compound	space group	system	functional	remark	result
HfSnTe4	#156	Pb_Sn, 1/4 substitution	PET-MAD-S 1.6 (machine-learned potential)	doubtful: it includes the strain energy of another functional's geometry	energy of substitution 0.37 eV
CsPbIBr2	Cmc21	-	LDA	-	mixing energy relative to CsPbI3 and CsPbBr3 in the Cmcm structure 4.894 meV atom⁻¹
V2CdBr6	-	v_Br⁰ (next to 1 Cd and 2 V) in a sheet, periodic cell with 27 atoms	PBEsol	not the ground state; doubtful	work function 4.90 eV
Ta2WMo2	#42	V_Ta⁰ (next to 4 Mo and 4 Ta), 35 atoms per supercell, pure elements as reference	PBEsol	-	E_f 3.94 eV